With r2SCAN meta-GGA, we obtain for LaAgZn [#12] a colour CIELAB (L*) of 84, a colour CIELAB (a*) of 0.00, a colour CIELAB (b*) of 10 and a colour CIELAB (C*) of 10.

With r2SCAN meta-GGA, we obtain for Ga2Ir2PdZnZr3 [Amm2, orthorhombic] a colour CIELAB (L*) of 78, a colour CIELAB (a*) of -2, a colour CIELAB (b*) of -1 and a colour CIELAB (C*) of 2.

With r2SCAN meta-GGA, we obtain for Ba2Cu3Ge5 [Ibam] a colour CIELAB (L*) of 77, a colour CIELAB (a*) of 1, a colour CIELAB (b*) of 2 and a colour CIELAB (C*) of 2.

Calculations on La$_3$IrSn$_3$Ge$_2$ [#189] with r2SCAN meta-GGA yield a colour CIELAB (L*) of 77, a colour CIELAB (a*) of -2, a colour CIELAB (b*) of 0.00 and a colour CIELAB (C*) of 2.

Calculations on MgPt5Ge [P4/mmm] with r2SCAN meta-GGA yield a colour CIELAB (L*) of 82, a colour CIELAB (a*) of -1, a colour CIELAB (b*) of -3 and a colour CIELAB (C*) of 3.

Calculations on Pt$_3$Au$_2$ [#166] with r2SCAN meta-GGA yield a colour CIELAB (L*) of 86, a colour CIELAB (a*) of 0.00, a colour CIELAB (b*) of 4 and a colour CIELAB (C*) of 5.

With r2SCAN meta-GGA, we obtain for Sc$_2$Zn$_{16}$Al [#160] a colour CIELAB (L*) of 82, a colour CIELAB (a*) of 1, a colour CIELAB (b*) of -4 and a colour CIELAB (C*) of 4.

Calculations on TaMn4Ru [F-43m] with r2SCAN meta-GGA yield a colour CIELAB (L*) of 82, a colour CIELAB (a*) of 0.00, a colour CIELAB (b*) of 1 and a colour CIELAB (C*) of 1.

With r2SCAN meta-GGA, we obtain for Sc$_2$NiIrGa$_4$ [#38] a colour CIELAB (L*) of 76, a colour CIELAB (a*) of 2, a colour CIELAB (b*) of 5 and a colour CIELAB (C*) of 5.

With r2SCAN meta-GGA, we obtain for MgRh$_2$Zn$_2$Ga$_2$ [#166] a colour CIELAB (L*) of 75, a colour CIELAB (a*) of 2, a colour CIELAB (b*) of 2 and a colour CIELAB (C*) of 2.

With r2SCAN meta-GGA, we obtain for LaRhBi [#189] a colour CIELAB (L*) of 75, a colour CIELAB (a*) of 1, a colour CIELAB (b*) of -1 and a colour CIELAB (C*) of 1.

With r2SCAN meta-GGA, we obtain for AuZn$_2$Ga [#11] a colour CIELAB (L*) of 87, a colour CIELAB (a*) of 0.00, a colour CIELAB (b*) of -2 and a colour CIELAB (C*) of 2.